First-principles data

TaSi2 [P6222], interstitial Sb / DFT-r2SCAN (remark: not checked against measurements; it pushes an atom of Si off its site) / Sb defect formation energy (reference: elemental bulk Sb): 5.88 eV